{"formula": "free-standing TiO₂ in the rutile structure (P42/mnm, (100) slab, thickness = 10 cation layers)", "case": "adsorbate-free", "xc": "r²SCAN+rVV10", "remark": "not checked against measurements", "average cation Bader charge in cation layer 1 (counted from the surface with the higher vacuum level) [e]": 2.28, "average cation Bader charge in cation layer 2 (counted from the surface with the higher vacuum level) [e]": 2.35, "average cation Bader charge in cation layer 3 (counted from the surface with the higher vacuum level) [e]": 2.36, "average cation Bader charge in cation layer 4 (counted from the surface with the higher vacuum level) [e]": 2.36, "average cation Bader charge in cation layer 5 (counted from the surface with the higher vacuum level) [e]": 2.36, "average cation Bader charge in cation layer 6 (counted from the surface with the higher vacuum level) [e]": 2.36}
{"formula": "isolated slab with 6 metal-atom layers built from bulk P42/nmc Hf₀.₅Zr₀.₅O₂ in the (110) orientation", "case": "indexed with a = 3.6 Å, b = 3.6 Å, c = 5.2 Å, alternating Hf/Zr layers, coverage of 2 NH₃ per 26 Å² surface cell on each side", "xc": "r²SCAN+rVV10", "remark": "not checked against measurements; it may have no barrier to the lower form; only metastable", "average Bader charge per cation in cation layer 1 from each surface, both sides averaged [e]": 2.62, "average Bader charge per cation in cation layer 2 from each surface, both sides averaged [e]": 2.67, "average Bader charge per cation in cation layer 3 from each surface, both sides averaged [e]": 2.68}
{"formula": "a free-standing (010) film of 2 cation layers cut from monoclinic (P21/c) ZrO2", "case": "bare", "xc": "r²SCAN+rVV10", "remark": "not checked against measurements; it may have no barrier to the lower form; only metastable", "average cation Bader charge in cation layer 1 (counted from the surface with the higher vacuum level) [e]": 2.59, "average cation Bader charge in cation layer 2 (counted from the surface with the higher vacuum level) [e]": 2.56}
{"formula": "unsupported 4-cation-layer HfO₂ (1̄11) slab cleaved from the monoclinic P21/c phase", "case": "adsorbate-free", "xc": "r²SCAN+rVV10", "remark": "not checked against measurements", "average Bader charge per cation in cation layer 1 from each surface, both sides averaged [e]": 2.62, "average Bader charge per cation in cation layer 2 from each surface, both sides averaged [e]": 2.66}